Crystal, Symmetry, Theory, Result
YRh₂Si, Fm3̄m, r2SCAN, "signed spin polarisation of the current (majority +, minority −) 53 %; lowest plasma frequency ω_p along any direction 4.17 eV; intraband plasma frequency maximised over crystal directions 4.17 eV; ρλ product 13.9 10⁻¹⁶ Ω m²; resistivity–mean free path product along the most favorable axis 13.9 10⁻¹⁶ Ω m²; (ρλ)_max (worst axis) 13.9 10⁻¹⁶ Ω m²"
ordered MgTe₀.₅Se₀.₅, R3m, HSEsol, calculated energy gap 2.55 eV
NaAgO, I4/mmm, r²SCAN+rVV10, mass density 4.86 g/cm³; energy above the convex hull of competing phases -16 meV per atom; cohesive energy per atom 3.28 eV per atom
La₄CoIn, F4̄3m, r²SCAN+rVV10, formation enthalpy -0.24 eV per atom